DFT results

Pm-3m MgAg(100) on Cmce Bi2TeO6(010) was studied in r²SCAN+rVV10 with HSE06 band edges (remark: this method failed a lab check: a barrier's change between two metals on one substrate), where its Schottky barrier to the conduction band equals 0.303 eV and its Schottky barrier to the valence band equals 2.66 eV.
Within r²SCAN+rVV10, the NdOBr(001)/ScAuSn(100) interface is found to have a separation work of 0.292 J/m², a closest atomic contact across the interface of 3.08 Å and an interface dipole (ID) of -0.474 eV.
Im-3m Cr(110) on R3m CsGeI3(11-20) was studied in r²SCAN+rVV10 with HSE06 band edges (remark: this method failed a lab check: a barrier's change between two metals on one substrate), where its Schottky barrier to the conduction band equals 0.748 eV and its Schottky barrier to the valence band equals 0.320 eV.
the PbS(100)/NiO(100) interface was studied in r²SCAN+rVV10, where its separation work equals 0.967 J/m², its closest atomic contact across the interface equals 2.62 Å and its interface dipole (ID) equals -0.754 eV.
β-Al0.75In0.5Ga0.75O3/β-Al0.5Ga1.5O3 on β-Al0.5Ga1.5O3(010) was studied in a dielectric-dependent hybrid with spin–orbit coupling, where its conduction band discontinuity ΔEc (positive if higher in the second layer) equals 0.608 eV, its calculated bandgap of the first layer equals 4.94 eV and its calculated bandgap of the second layer equals 5.58 eV.
AlN(10-10) deposited on GdNbO₄(110), coincidence cell 2 was studied in r²SCAN+rVV10 with HSE06 band edges (remark: 4f levels left out), where its valence band discontinuity ΔEv (positive if higher in the film) equals 1.21 eV and its conduction band discontinuity ΔEc (positive if higher in the film) equals 1.66 eV.
Within r²SCAN+rVV10, the Co₂FeGa(100)/BeO(10-10) interface is found to have a closest atomic contact across the interface of 2.04 Å and an interface dipole (ID) of 0.496 eV.
Within r²SCAN+rVV10, the TaO₂(100)/CaP(10-10) interface is found to have a closest atomic contact across the interface of 2.15 Å and an interface dipole (ID) of 2.32 eV.
Within r2SCAN, BiGa₂La₅ [I4/mcm] is found to have a bulk modulus of 42 GPa.
the BaAg₂(112)/Sr₃BiN(110) interface was studied in r²SCAN+rVV10 (remark: this method failed a lab check: work of separation), where its separation work equals 0.996 J/m².
Within r²SCAN+rVV10 with HSE06 band edges, SrCN₂(11-20) deposited on GaSb(110) is found to have a valence band discontinuity ΔEv (positive if higher in the film) of -2.53 eV and a conduction band discontinuity ΔEc (positive if higher in the film) of 1.27 eV.
Within r²SCAN+rVV10, Pa-3 SrN2O6(111) on P63/mmc SrIn2P2(0001) is found to have a separation work of 0.616 J/m², a closest atomic contact across the interface of 2.33 Å and an interface dipole (ID) of 0.378 eV.
Pm-3m Mg3NF3(100) on P4/nmm LaOF(001) was studied in r²SCAN+rVV10, where its separation work equals 1.48 J/m², its closest atomic contact across the interface equals 1.89 Å and its interface dipole (ID) equals -1.83 eV.
Within dielectric-dependent PBE0, the GaN/Ta₀.₉La₀.₁O₂.₄ interface (remark: a learned potential made the glass) is found to have a calculated forbidden gap width of the dielectric of 5.57 eV.
Within r²SCAN+rVV10 with HSE06 band edges, P3221 CaIr2P2(10-10) on P-3m1 HfS2(0001) is found to have a valence band discontinuity ΔEv (positive if higher in the film) of 1.44 eV and a conduction band discontinuity ΔEc (positive if higher in the film) of 0.266 eV.
TiSc₃N₄ [Cmmm] was studied in r2SCAN, where its theoretical density equals 4.59 g/cm³, its decomposition energy (negative if stable) equals 3 meV/atom, its atomisation energy per atom equals 6.61 eV atom⁻¹ and its density of states at the Fermi energy equals 0.18 per eV per atom.
Within r²SCAN+rVV10 with HSE06 band edges, the W(110)/single-layer PtSe₂ junction (remark: the sheet didn't stay whole; this method failed a lab check: a barrier's change between two contacts, against spectra) is found to have a Schottky barrier to the conduction band of 1.18 eV and a Schottky barrier to the valence band of 0.561 eV.
V3Si on Cd2SeTe(110) was studied in r²SCAN with HSE06 band edges (remark: this method failed a lab check: a barrier's change between two contacts on one III–V crystal; this method failed a lab check: a barrier's change between two nitrides or other such compounds on Si or Ge), where its Schottky barrier to the conduction band equals -0.349 eV and its Schottky barrier to the valence band equals 1.45 eV.
the Ir(100)/SrBi₂Ta₂O₉(100) interface was studied in r²SCAN+rVV10, where its closest atomic contact across the interface equals 1.99 Å and its interface dipole (ID) equals 3.11 eV.
the KTaO₃–La₀.₅Bi₀.₅Ga₀.₇₅Sc₀.₂₅O₃ heterointerface, (001) orientation, at the in-plane lattice constant of AgNbO₃ was studied in a dielectric-dependent hybrid with spin–orbit coupling (remark: this method failed a lab check: barrier for electrons), where its conduction band discontinuity ΔEc (positive if higher in the second layer) equals 0.868 eV.
Within r²SCAN+rVV10, the PaN(100)/TiC(100) interface is found to have a separation work of 2.29 J/m², a closest atomic contact across the interface of 2.46 Å and a work function of the film minus that of the substrate of -1.69 eV.
Within r²SCAN+rVV10, the Ti₃Al(0001)/Ru(0001) interface is found to have a separation work of 5.54 J/m², a closest atomic contact across the interface of 2.38 Å and a work function of the film minus that of the substrate of -0.747 eV.
the TiTe₂(0001)/RbNdS₂(10-14) interface was studied in r²SCAN+rVV10 (remark: this method failed a lab check: work of separation), where its separation work equals 0.313 J/m².
a bilayer with YOBr on top of GeSe was studied in HSE06 with r²SCAN's spin-orbit shift, where its calculated bandgap of the bottom layer equals 1.82 eV and its calculated bandgap of the top layer equals 5.89 eV.